Simulation summary

Compound, Symmetry, System, Method, Remark, Result, measured
Ge₆SSe₄Te, "Cm, no. 8", -, GLLB-SC, -, hole mass (harmonic mean over directions) 0.202 m_e, -
CdIn2S4, R-3m, on the lattice of CdBi2S4, vdW-DF-C09, -, hole mass (harmonic mean over directions) 1.239 m_e, unstrained CdIn2S4 (Fd-3m): hole mass = 0.3 m_e
BiCaSbB₂O₇, "R3, no. 146", -, TASK, -, hole mass (harmonic mean over directions) 2.801 m_e, -
POF, "P2₁, no. 4", +1.2% [001] uniaxial strain, r2SCAN+D3(BJ), doubtful, hole mass (harmonic mean over directions) 1.078 m_e, -
SnGaO₃, "P-31m, no. 162", -, r2SCAN+D3(BJ), -, hole mass (harmonic mean over directions) 0.818 m_e, -
LuAlLa₂O₆, "Pm, no. 6", -, r2SCAN, doubtful, hole mass (harmonic mean over directions) 2.131 m_e, -
MnSeSN₃Cl₂, "P-1, no. 2", -, r2SCAN+rVV10, -, hole mass (harmonic mean over directions) 1.678 m_e; largest spin moment on one atom 2.522 μB, -
AgRbSiCl₆, "P312, no. 149", -, r2SCAN, doubtful, hole mass (harmonic mean over directions) 4.657 m_e, -
NiSrSO₆, "P312, no. 149", "(0001) biaxial strain, ε_∥ = +1%, ε_⊥ = 0", r2SCAN, -, "hole mass (harmonic mean over directions) 2.649 m_e; energy relative to the unstrained cell 2.343 meV/atom; mean in-plane stress, positive in tension 3.733 GPa", -
In₂CN₂O₂, "P-3m1, no. 164", -, PBEsol+SOC, doubtful, hole mass (harmonic mean over directions) 1.324 m_e, -
C26H10F2N4S2, P-1, at 1 GPa, r2SCAN+D3(BJ), doubtful, hole mass (harmonic mean over directions) 1.614 m_e, -
LiLa2FeO6, R-3, -1.5% uniaxial strain along [0001], PBEsol, not the ground state, "hole mass (harmonic mean over directions) 1.090 m_e; largest spin moment on one atom 2.273 μB; energy relative to the unstrained cell 1.723 meV/atom; uniaxial stress, positive in tension -3.177 GPa", -
barium orthostannate, "Fddd, no. 70", -, r2SCAN, doubtful, hole mass (harmonic mean over directions) 2.025 m_e, -
Ag₂SiTe₃, "Cc, no. 9", -, r2SCAN, -, hole mass (harmonic mean over directions) 0.202 m_e, -
TlAu2PO4, I-42m, -, LDA, -, hole mass (harmonic mean over directions) 1.079 m_e, -
AlIn₅As₂P₄, "P1, no. 1", "(010) biaxial strain, ε_∥ = +1%, ε_⊥ = 0", r2SCAN, -, "hole mass (harmonic mean over directions) 0.199 m_e; energy relative to the unstrained cell 2.396 meV/atom; mean in-plane stress, positive in tension 1.496 GPa", -
H₃Se₂, "P1, no. 1", -, r2SCAN+D3(BJ), doubtful, hole mass (harmonic mean over directions) 2.194 m_e, -
ZnCa₄S₅, "R-3m, no. 166", in the Ca₄ZnSe₅ lattice, PBEsol, -, hole mass (harmonic mean over directions) 0.553 m_e, -
AuIF₆, "Fm-3m, no. 225", -, vdW-DF3-opt2, -, hole mass (harmonic mean over directions) 0.513 m_e; energy relative to the Immm structure 0.00 meV/atom, -
MgHg2S3, Cm, Cm order, r2SCAN, -, hole mass (harmonic mean over directions) 0.288 m_e; median energy of the optical transitions 4.904 eV; energy relative to the Cc order 2.124 meV/atom, -
C₂H₅N₃O₃, "Cc, no. 9", under 1 GPa pressure, HSE06+D3(BJ), doubtful, hole mass (harmonic mean over directions) 3.369 m_e, -
C12H18Cd2Cl4N6Te2, P-1, -, PBEsol+D3, -, hole mass (harmonic mean over directions) 1.569 m_e, -
Bi₂Ba₅OSe, "P4/mmm, no. 123", in the Ba₅Bi₂OTe lattice, r2SCAN, -, hole mass (harmonic mean over directions) 0.245 m_e; shear modulus (Hill average) 19.70 GPa; Young's modulus (Hill average) 48.46 GPa; elastic constant C11 60.67 GPa; elastic constant C12 15.67 GPa, -
Mg3PbZn2S6, P1, on the lattice of Mg3HgZn2S6, PBEsol, -, hole mass (harmonic mean over directions) 0.961 m_e, -
IrNbCa₂O₆, "Fm-3m, no. 225", -, HLE17, doubtful, hole mass (harmonic mean over directions) 1.757 m_e, -
BiInCs₂I₆, "R3, no. 146", strained +0.75% in shear between [1-100] and [0001], PBEsol, doubtful: the cell's symmetry or starting geometry may have kept it from a lower structure, hole mass (harmonic mean over directions) 0.057 m_e; energy relative to the unstrained cell 0.062 meV/atom; shear stress 0.069 GPa, -
C₂₄H₁₈NPS, "P-1, no. 2", under 1 GPa pressure, r2SCAN+D3(BJ), -, hole mass (harmonic mean over directions) 3.836 m_e, -
zinc metasilicate, "R3c, no. 161", -, PBEsol, -, hole mass (harmonic mean over directions) 1.988 m_e; shear modulus (Hill average) 146.2 GPa; Young's modulus (Hill average) 366.8 GPa; elastic constant C11 511.5 GPa; elastic constant C12 190.8 GPa, -
Ruddlesden–Popper Sr3Ti2O7, I4/mmm, -, PBEsol, -, hole mass (harmonic mean over directions) 1.350 m_e, -
C2Cl16Si6, P-1, -, LDA, doubtful, hole mass (harmonic mean over directions) 6.757 m_e, -
ordered W₀.₅Mo₀.₅O₃, "R3m, no. 160", "(0001) biaxial strain, ε_∥ = -1.5%, ε_⊥ = 0", MS2, doubtful, hole mass (harmonic mean over directions) 1.637 m_e, -
C₁₈H₁₆N₄O₂, "P-1, no. 2", under 2 GPa pressure, rVV10, doubtful, hole mass (harmonic mean over directions) 3.532 m_e, -